Calculated properties

Formula; Symmetry; Method; Remark; Enthalpy of mixing ΔH_mix from the P2/m end members Na2LaSbTe4 and Na2LaSbS4 [meV/atom]
monoclinic Na2LaSbTe3S; Pm; HSE06; doubtful: the cell and its end members may not have kept one structure; -6.803
monoclinic Na2LaSbTe2S2; P2/m; HSE06; doubtful: the cell and its end members may not have kept one structure; 20.05